Y6MgAl3 [P21/m] by r²SCAN → orbital-resolved DOS at E$_{F}$ for Y 4d (eV⁻¹ per Y atom) 1.01, orbital-resolved DOS at E$_{F}$ for Al 3p (eV⁻¹ per Al atom) 0.36
quadruple perovskite NaCu$_{3}$V$_{4}$O$_{12}$ by r²SCAN → magnetization M 0.00 μB/atom
BaAu$_{6}$Ga$_{2}$Ge$_{2}$ [P$\bar{1}$] by r²SCAN → orbital-resolved DOS at E$_{F}$ for Ba 5d (eV⁻¹ per Ba atom) 0.48, orbital-resolved DOS at E$_{F}$ for Au 5d (eV⁻¹ per Au atom) 0.078, orbital-resolved DOS at E$_{F}$ for Ga 4s (eV⁻¹ per Ga atom) 0.078, orbital-resolved DOS at E$_{F}$ for Ga 4p (eV⁻¹ per Ga atom) 0.30, orbital-resolved DOS at E$_{F}$ for Ge 4s (eV⁻¹ per Ge atom) 0.078, orbital-resolved DOS at E$_{F}$ for Ge 4p (eV⁻¹ per Ge atom) 0.40
Ba$_{2}$MnF$_{6}$ [I4/mmm] by r2SCAN+U → mean Mn spin magnetic moment including the spin polarization it induces 5 μ_B
Na$_{2}$MnSe$_{2}$ [Ibam] by r2SCAN+rVV10 shifted to the HSE06 gap → refractive index at 589 nm for light polarized along a 2.32, refractive index along the b axis at 589 nm 2.24, c-axis refractive index at 589 nm 2.39
C$_{13}$H$_{11}$CdCl$_{2}$NO$_{5}$ [P2$_{1}$] by r2SCAN+rVV10 → ΔE$_{f}$ -0.48 eV atom⁻¹
Ho4Sb3 [I-43d] by r2SCAN+rVV10 → rigidity modulus 35.7 GPa, Young's modulus 92.6 GPa, transverse contraction ratio 0.30, mass density 9.12 g/cm3, bulk modulus 76.4 GPa, elastic anisotropy (universal index) 0.25
TiOsP [P$\bar{6}$2m] by r²SCAN → orbital-resolved DOS at E$_{F}$ for Ti 3d (eV⁻¹ per Ti atom) 1.37, orbital-resolved DOS at E$_{F}$ for Os 5d (eV⁻¹ per Os atom) 0.68, orbital-resolved DOS at E$_{F}$ for P 3p (eV⁻¹ per P atom) 0.17
Ba$_{3}$YGa$_{2}$O$_{8}$ [C2/m] by r2SCAN shifted to the HSE06 gap → direct absorption edge (α = 1 μm⁻¹) 2.84 eV, calculated excess of the optical onset over the energy gap 0.20 eV, direct absorption edge (α = 10 μm⁻¹) 3.10 eV, direct optical absorption coefficient α at λ = 589 nm 0.00 per μm, η$_{max}$ of an ideal 0.5 μm thick solar cell (direct transitions only) 6.0 %
Cs2NpO4 [I4/mmm] by r2SCAN+U → energy above the convex hull 0.0 meV per atom, mass density 6.57 g/cm3
Sr$_{2}$Zn$_{4}$InSi$_{3}$ [P$\bar{4}$m2] by r²SCAN (remark: metallic, and in good metals electrons carry most of the heat) → bulk/shear modulus ratio 1.70, v$_{l}$ 4.74 km s⁻¹, v$_{t}$ 2.72 km s⁻¹, Debye sound velocity v$_{D}$ 3.02 km s⁻¹, Debye temperature θ$_{D}$ 331 K, amorphous limit of the lattice thermal conductivity 0.77 W/(m K)
Ba$_{2}$CoN$_{2}$ [C2/m] by r²SCAN → hole effective mass along the b axis 1.1 m₀, hole effective mass at 8 degrees from the direction perpendicular to the ab plane 2.0 m₀, hole band mass in a direction inclined at 8° to [100] 38 m₀